First-principles data

We ran DFT-r2SCAN on Ni3CuZn4 intermetallic (I4/mmm, tetragonal) and found that its shear modulus is 65 GPa and its Young's modulus is 172 GPa.